{"compound": "CaO2H2(0001) grown on LaVO4(010)", "method": "r2SCAN+rVV10", "interface separation energy [J/m^2]": 0.48, "shortest interatomic distance across the interface [Å]": 1.88, "interfacial dipole energy [eV]": -1.71}
{"compound": "LaSe(100) grown on Mg2SiO4(100)", "method": "r2SCAN+rVV10", "shortest interatomic distance across the interface [Å]": 2.65, "interfacial dipole energy [eV]": 0.59}